Simulation summary

rhombohedral SrPtGa2 [R-3m] by HISS -> calculated band gap 0.00 eV
RhTaO4 [Cmmm] by MS-PBEl -> calculated band gap 0.00 eV